First-principles data

Q: What does DFT-HSE06 give for Cl on O's site next to Zn on Al's site in alpha-Al2O3 (R-3c) (charge +1, spin 1/2, about C1 symmetry, nucleus: Al with 5 O at 1.78 to 2.03 Å and 1 Cl at 2.25 Å, 2.03 Å from the atom with the most spin) (remark: the isotropic part lacks core polarization)?
A: The isotropic hyperfine parameter a for ²⁷Al is -10.1 MHz and the ²⁷Al dipolar hyperfine coupling b (A_∥ = a_iso + 2b) is 0.85 MHz.

Task: estimate the DFT-HSE06 result for a defect pair of a lithium-on-aluminum substitution and a magnesium-on-aluminum substitution (Li_{Al}–Mg_{Al}) in wurtzite AlN (P63mc) (charge -1, spin 1, about Cs symmetry, nucleus: Al with 4 N at 1.85 to 1.91 Å, 1.85 Å from the atom with the most spin, mean of 2 alike) (remark: the isotropic part lacks core polarization).
Answer: isotropic hyperfine parameter a for ²⁷Al -14.4 MHz and ²⁷Al dipolar hyperfine coupling b (A_∥ = a_iso + 2b) 0.56 MHz